crystal & case & method & remark & result \\
\hline
free-standing Hf$_{0.5}$Zr$_{0.5}$O$_2$ slab (parent phase: monoclinic P21/c, orientation: (100), cation layers: 4) & alternating Hf and Zr planes, bare surfaces & r2SCAN+rVV10 & not checked against measurements; the k-mesh can miss a band edge & ionisation energy (mean of both faces) 7.54 eV; electron affinity (mean of both faces) 3.52 eV; calculated band gap (counting any surface states) 4.02 eV \\
free-standing HfO$_2$ slab (parent phase: monoclinic P21/c, orientation: (010), cation layers: 6) & 1 H$_2$O adsorbed on each surface per 26 Å² cell & HSE06 on r2SCAN+rVV10 geometries & not checked against measurements; sensitive to the arrangement of H; the k-mesh can miss a band edge & ionisation energy (face with the higher vacuum level) 7.88 eV; ionisation energy (face with the lower vacuum level) 7.57 eV; electron affinity (face with the higher vacuum level) 2.01 eV; electron affinity (face with the lower vacuum level) 1.71 eV; calculated band gap (counting any surface states) 5.87 eV \\
free-standing (001) slab of polar orthorhombic (Pca21) ZrO$_2$ with 2 cation layers & polar axis [001], (1×2) surface cell of 53 Å², 1 O²⁻ per cell transferred from the P− to the P+ surface, signs refer to the as-cut polarization & HSE06 on r2SCAN+rVV10 geometries & not checked against measurements; the film left that phase as it relaxed, and what it became depends on the search; the k-mesh can miss a band edge & ionisation energy (polarization's positive face) 8.13 eV; ionisation energy (polarization's negative face) 7.86 eV; electron affinity (polarization's positive face) 2.89 eV; electron affinity (polarization's negative face) 2.62 eV; calculated band gap (counting any surface states) 5.24 eV \\